First-principles data

Crystal; Symmetry; System; Functional; Remark; Result; experiment
Li2BaPd2; P4/mmm; -; phonons alone in r2SCAN, at 300 K; -; mean free path of electrons at 300 K in r2SCAN 18.3 nm; -
AlFe2Tc4Ge; R-3m, rhombohedral; -; DFT-PBE; -; "density 9.22 g/cm³; energy above competing phases 76 meV/atom; cohesive energy 5.70 eV/atom; states at Fermi level 0.78 per eV per atom"; -
CuGe2P3; Imm2, orthorhombic; -; HSE06+D3; -; calculated band gap 0.47 eV; CuGe2P3 (phase not stated): band gap = 0.9 eV (298 K)
Tl2CaSe2; R-3m; -; DFT-r2SCAN; -; electronic permittivity by r2SCAN 7.55; -
L10 HgTi; -; -; DFT-PBEsol; the magnetic order is undecided; "largest atomic moment 0.43 μB; magnetisation 0.18 T; size of the spin polarisation at Fermi level 22 %; lead of parallel spins over the best other order 2 meV per magnetic atom"; -
Cu3S4; P-3m1, trigonal; -; DFT-r2SCAN; -; "largest atomic moment 0.29 μB; magnetisation 0.00 T; size of the spin polarisation at Fermi level 0.0 %; lead of parallel spins over the best other order -7.5 meV per magnetic atom"; -
Li3Cd2Cl7; P-1; -; r2SCAN+rVV10; -; volume 21.1 Å³/atom; -
Pt2TeI2; I-4m2, tetragonal; -; r2SCAN+D4; -; calculated band gap 0.60 eV; -
GaTi2N; P6_3/mmc, hexagonal; -; DFT-PBEsol; -; formation energy -1.34 eV/atom; -
Tl3AsO4; P6_3, hexagonal; -; DFT-r2SCAN; -; "density 7.26 g/cm³; energy above competing phases -91 meV/atom; cohesive energy 3.75 eV/atom"; -
HfLiCsF6; P312, trigonal; -; DFT-r2SCAN; -; "density 4.31 g/cm³; cohesive energy 5.23 eV/atom"; -
NbBeCsO4; F-43m, cubic; -; r2SCAN+rVV10; -; net magnetic moment 0.00 μB/atom; -
CuSrN; Cmcm, orthorhombic; -; r2SCAN+rVV10; -; net magnetic moment 0.00 μB/atom; -
PdZn2O3; P4_2/mmc, tetragonal; temperature: 300; Boltzmann equation in PET-MAD, on a structure that the potential relaxed and DFT didn't; -; "mean lattice thermal conductivity at 300 K by the Boltzmann equation in a learned potential 27.62 W/(m K); lattice thermal conductivity in its best direction at 300 K by the Boltzmann equation in a learned potential 32.61 W/(m K); lattice thermal conductivity in its worst direction at 300 K by the Boltzmann equation in a learned potential 17.65 W/(m K); ratio of the best direction's lattice thermal conductivity to the worst's at 300 K by the Boltzmann equation in a learned potential 1.85; mean lattice thermal conductivity with one isotope of each element at 300 K by the Boltzmann equation in a learned potential 30.07 W/(m K); mean width of the phonons, as a share of their frequency, at 300 K by the Boltzmann equation in a learned potential 0.6 %"; -
Ni3Mg2Si; R-3m, rhombohedral; -; DFT-r2SCAN; -; resistivity at 300 K of a square wire 8 nm wide in r2SCAN 16.5 μΩ cm; -
GaNi4Sr; P-6m2, hexagonal; -; DFT-PBEsol; -; "density 7.49 g/cm³; states at Fermi level 0.85 per eV per atom"; -